At the detailed balance with unit sticking on r2SCAN+rVV10//rev-vdW-DF2 level, AlH3 adsorbed on the Al-terminated Ni2Al3(10-11) surface (remark: the same calculation in rev-vdW-DF2 missed its lab check on binding energies) shows a log10 of the desorption rate constant in s⁻¹ (200 °C) of -10.7, a log10 of the desorption rate constant in s⁻¹ (300 °C) of -5.9 and a log10 of the desorption rate constant in s⁻¹ (400 °C) of -2.5.

At the detailed balance with unit sticking on RPBE//rev-vdW-DF2 level, AlH2I adsorbed on Al-terminated NiAl(100) (remark: the same calculation in rev-vdW-DF2 missed its lab check on binding energies) shows a log10 of the desorption rate constant in s⁻¹ (200 °C) of -4.3, a log10 of the desorption rate constant in s⁻¹ (300 °C) of -0.5 and a log10 of the desorption rate constant in s⁻¹ (400 °C) of 2.1.

According to detailed balance with unit sticking on rev-vdW-DF2, Al(N(CH3)2)(CH3)2/Al-terminated D0₂₃-ZrAl3(110) (remark: this method missed its lab check on binding energies; some starts fell apart, so it may be short-lived) has a log10 of the desorption rate constant in s⁻¹ (200 °C) of -0.8, a log10 of the desorption rate constant in s⁻¹ (300 °C) of 2.7 and a log10 of the desorption rate constant in s⁻¹ (400 °C) of 5.2.

According to detailed balance with unit sticking on rev-vdW-DF2, CH3CH(CH3)NCHCH3 adsorbed on Al/Cu-terminated η2-CuAl(001) (axes b < c < a) (remark: this method missed its lab check on binding energies) has a log10 of the desorption rate constant in s⁻¹ (200 °C) of 0.9, a log10 of the desorption rate constant in s⁻¹ (300 °C) of 4.0 and a log10 of the desorption rate constant in s⁻¹ (400 °C) of 6.2.

According to detailed balance with unit sticking on optB88-vdW//rev-vdW-DF2, adsorbed N(CH3)3 on θ-CuAl2(101) with mixed Al/Cu termination (remark: the same calculation in rev-vdW-DF2 missed its lab check on binding energies) has a log10 of the desorption rate constant in s⁻¹ (200 °C) of 5.9, a log10 of the desorption rate constant in s⁻¹ (300 °C) of 7.6 and a log10 of the desorption rate constant in s⁻¹ (400 °C) of 8.9.

According to detailed balance with unit sticking on rev-vdW-DF2, Al(N,N'-dimethylacetamidinate)Cl2 on Al-terminated RuAl(100) (Me-amd: N,N'-dimethylacetamidinate) (remark: this method missed its lab check on binding energies) has a log10 of the desorption rate constant in s⁻¹ (300 °C) of -0.2 and a log10 of the desorption rate constant in s⁻¹ (400 °C) of 2.8.

According to detailed balance with unit sticking on optB88-vdW//rev-vdW-DF2, SiH3N(C(CH3)(NCH3))(CH3) on the CoSi2(110) surface terminated by both Co and Si (remark: the same calculation in rev-vdW-DF2 missed its lab check on binding energies; some starts fell apart, so it may be short-lived) has a log10 of the desorption rate constant in s⁻¹ (200 °C) of 9.1, a log10 of the desorption rate constant in s⁻¹ (300 °C) of 10.9 and a log10 of the desorption rate constant in s⁻¹ (400 °C) of 12.2.

At the detailed balance with unit sticking on r2SCAN+rVV10//rev-vdW-DF2 level, CHCCHCHCHO/Pt(111) (remark: the same calculation in rev-vdW-DF2 missed its lab check on binding energies) shows a log10 of the desorption rate constant in s⁻¹ (200 °C) of -21.7, a log10 of the desorption rate constant in s⁻¹ (300 °C) of -14.4 and a log10 of the desorption rate constant in s⁻¹ (400 °C) of -9.3.

According to detailed balance with unit sticking on r2SCAN+rVV10//rev-vdW-DF2, HfCp2Cl2 adsorbed on Si-terminated HfSi(210) (axes b < c < a) (remark: the same calculation in rev-vdW-DF2 missed its lab check on binding energies) has a log10 of the desorption rate constant in s⁻¹ (200 °C) of -3.5, a log10 of the desorption rate constant in s⁻¹ (300 °C) of 0.2 and a log10 of the desorption rate constant in s⁻¹ (400 °C) of 2.8.